DFT results

Compound	Method	Remark	Result
interstitial H in amorphous In-Ga oxide (In:Ga = 3:1)	DD-PBE0	a learned potential made the glass; the activation energy is too high, to judge by measurements	inter-sample standard deviation of the long-range activation barrier for migration from the deepest site, charge state +1 0.17 eV
H interstitial in amorphous In-Ga-Zn-O (In:Ga:Zn = 3:2:1)	DD-PBE0	a learned potential made the glass; the activation energy is too high, to judge by measurements	inter-sample standard deviation of the long-range activation barrier for migration from the deepest site, charge state +1 0.17 eV
O-site vacancy in amorphous quaternary In–Ga–Zn–O, In:Ga:Zn = 2:1:1	HISS	a learned potential made the glass; not checked against measurements	inter-sample standard deviation of the long-range activation barrier for migration from the deepest site, charge state +2 0.25 eV
H at an interstitial site in amorphous Ga-Zn oxide (Ga:Zn = 5:1 at. ratio)	HSE06 (relaxed in HSE06)	a learned potential made the glass; the activation energy is too high, to judge by measurements	inter-sample standard deviation of the long-range activation barrier for migration from the deepest site, charge state +1 0.31 eV
O-site vacancy in amorphous quaternary In–Ga–Zn–O, In:Ga:Zn = 4:1:1	DD-PBE0	a learned potential made the glass; not checked against measurements	inter-sample standard deviation of the long-range activation barrier for migration from the deepest site, charge state +2 0.25 eV
H at an interstitial site in amorphous Ga-Zn oxide (Ga:Zn = 2:1 at. ratio)	DD-PBE0	a learned potential made the glass; the activation energy is too high, to judge by measurements	inter-sample standard deviation of the long-range activation barrier for migration from the deepest site, charge state +1 0.13 eV
H interstitial in amorphous In-Ga-Zn-O (In:Ga:Zn = 1:2:1)	HSE06 (relaxed in HSE06)	a learned potential made the glass; the activation energy is too high, to judge by measurements	inter-sample standard deviation of the long-range activation barrier for migration from the deepest site, charge state +1 0.16 eV
vacant O site in amorphous Ga–Zn oxide (Ga:Zn = 1:2)	HISS	a learned potential made the glass; not checked against measurements	inter-sample standard deviation of the long-range activation barrier for migration from the deepest site, charge state +2 0.33 eV